Al2 Se2 Te2 Zn1 (space group P1) was studied in r2SCAN+rVV10, where its distance between the nearest aluminum and selenium atoms equals 2.41 Å, its distance between the nearest zinc and selenium atoms equals 2.48 Å and its distance between the nearest aluminum and tellurium atoms equals 2.61 Å. MgAg9Al2 (space group P4/mmm) was studied in DFT-r2SCAN, where its distance between the nearest silver and aluminum atoms equals 2.85 Å, its Ag–Ag nearest-neighbor distance equals 2.86 Å and its distance between the nearest magnesium and silver atoms equals 2.89 Å. O3 Ra1 Tc1 (space group P6₃/mmc) was studied in DFT-r2SCAN, where its distance between the nearest technetium and oxygen atoms equals 2.02 Å and its distance between the nearest radium and oxygen atoms equals 2.95 Å. Within r2SCAN+U+rVV10, Fe1 I6 Mn2 (space group C2/m) is found to have a distance between the nearest iron and iodine atoms of 2.84 Å and a distance between the nearest manganese and iodine atoms of 2.90 Å. Ca1 Se5 Y4 (space group I4/m) was studied in DFT-r2SCAN, where its distance between the nearest yttrium and selenium atoms equals 2.87 Å and its distance between the nearest calcium and selenium atoms equals 2.89 Å. B2 Ge1 Ni1 O6 (space group R3̄) was studied in r2SCAN+U, where its distance between the nearest boron and oxygen atoms equals 1.38 Å, its distance between the nearest germanium and oxygen atoms equals 1.90 Å and its distance between the nearest nickel and oxygen atoms equals 2.09 Å. Within DFT-r2SCAN, Pd5PbP (space group P4/mmm) is found to have a distance between the nearest palladium and phosphorus atoms of 2.43 Å and a distance between the nearest palladium and lead atoms of 2.81 Å. Ca2 Co1 Ge4 Ru3 (space group P4̄m2) was studied in DFT-r2SCAN, where its distance between the nearest cobalt and germanium atoms equals 2.39 Å, its distance between the nearest ruthenium and germanium atoms equals 2.39 Å and its distance between the nearest calcium and germanium atoms equals 3.22 Å. Within DFT-r2SCAN, Hf5 Pd1 Ru4 (space group P4/mmm) is found to have a distance between the nearest hafnium and ruthenium atoms of 2.79 Å and a distance between the nearest hafnium and palladium atoms of 2.89 Å. Se10 Ta4 W1 (space group Cm) was studied in r2SCAN+rVV10, where its distance between the nearest tantalum and selenium atoms equals 2.52 Å and its distance between the nearest tungsten and selenium atoms equals 2.56 Å. Ba2 Bi4 Rh3 (space group Fmmm) was studied in r2SCAN+rVV10, where its distance between the nearest rhodium and bismuth atoms equals 2.71 Å and its distance between the nearest barium and bismuth atoms equals 3.59 Å. Within DFT-r2SCAN, neodymium triperchlorate (Nd(ClO₄)₃) (space group P6₃/m) is found to have a distance between the nearest chlorine and oxygen atoms of 1.41 Å and a distance between the nearest neodymium and oxygen atoms of 2.46 Å. Within DFT-r2SCAN, Al9 Ca2 Ir3 (space group Cmcm) is found to have a distance between the nearest iridium and aluminum atoms of 2.55 Å and a distance between the nearest calcium and aluminum atoms of 3.06 Å. Within DFT-r2SCAN, B2 Mg2 Rh5 Ta1 (space group P4/mbm) is found to have a distance between the nearest rhodium and boron atoms of 2.18 Å, a distance between the nearest tantalum and rhodium atoms of 2.63 Å and a distance between the nearest magnesium and boron atoms of 2.72 Å. Ba2 Sn3 (space group Cmce) was studied in DFT-r2SCAN, where its Sn–Sn nearest-neighbor distance equals 3.05 Å and its distance between the nearest barium and tin atoms equals 3.61 Å. Within r2SCAN+U, Cs2 F7 Ni2 Tl1 (space group I4/mmm) is found to have a distance between the nearest nickel and fluorine atoms of 1.99 Å, a distance between the nearest thallium and fluorine atoms of 2.91 Å and a distance between the nearest cesium and fluorine atoms of 2.95 Å.